Computed values

r²SCAN+rVV10 gives a free-standing (100) slab of tetragonal (P42/nmc) ZrO2 with 8 cation layers (indexed on a 3.6 × 3.6 × 5.2 Å cell, with 5 H2O taken up on each face per 37 Å² cell) (remark: not checked against measurements) a mean bond distance from surface OH to its 3 neighbouring cations of 2.29 Å, a mean net Bader charge of OH bridging 3 cations at the surface of -0.70 e, a Bader charge averaged over surface H2O species that bind no cation of -0.01 e, an average bond length of surface H2O bonded to 1 metal atom of 2.36 Å and a mean Bader charge of surface μ_1-H2O of -0.02 e.

r²SCAN+rVV10 predicts that a free-standing (110) film of 8 cation layers cut from monoclinic (P21/c) Hf0.5Zr0.5O2 (Hf and Zr in alternate planes, with 5 H2O taken up on each face per 38 Å² cell) (remark: not checked against measurements; some molecules are loosely bound and turn easily; sensitive to the arrangement of H) has an average bond length of OH bonded to 3 cations on the surface with the lower vacuum level of 2.26 Å, a mean net charge per OH from Bader analysis (bound to 3 cations, lower-vacuum-level face) of -0.70 e, a mean Bader charge of H2O bound to no cations (at the face with the lower vacuum level) of 0.00 e, a mean bond distance of H2O attached to 1 cation on the side with the lower vacuum level of 2.21 Å and an average Bader charge q(H2O) at sites with 1 nearest-neighbour cation on the face of lower vacuum level of -0.01 e.